With HSE06, we obtain for Ta2RuAl3 [P63/mmc] (remark: doubtful: it includes the strain energy of another functional's geometry) a formation energy from the elements of -0.54 eV atom⁻¹.